First-principles data

* 3R-TaS2 (space group R3m), sheet, 1 layer: LDA N(E) within ~0.2 eV of EF 0.760 states/eV per atom
* Ti2C (space group Fd-3m), (001) surface, 8.6 Å film: PBEsol N(E) within ~0.2 eV of EF 0.625 states/eV per atom
* α-O4Sr2V, (001) face, 6.4 Å film: PBE N(E) within ~0.2 eV of EF 0.409 states/eV per atom, spin polarization around the Fermi energy 84.43 %, largest atomic spin magnetic moment 0.707 μB
* AlCu (space group R-3m), (11-20) face, 9.6 Å film: PBE N(E) within ~0.2 eV of EF 0.375 states/eV per atom
* PdTh (space group Pnma), (001) face, 8.7 Å film: r²SCAN (remark: doubtful) N(E) within ~0.2 eV of EF 1.034 states/eV per atom
* C2GeSn3 (space group P3m1), (11-20) face, 5.6 Å film: LDA N(E) within ~0.2 eV of EF 0.450 states/eV per atom
* Si2TiZr (space group Pmc21), (010) face, 15.4 Å film: PBE N(E) within ~0.2 eV of EF 0.631 states/eV per atom
* HfZr (space group P-6m2), (11-20) surface, 12.9 Å film: r2SCAN+rVV10 (remark: doubtful) N(E) within ~0.2 eV of EF 0.724 states/eV per atom